{"formula": "Ag3LaSb2 (10-10)", "sg": "P-3m1", "case": "4.0 Å film", "xc": "mBEEF", "remark": "doubtful: it includes the strain energy of another functional's geometry", "surface energy [J/m²]": 0.79}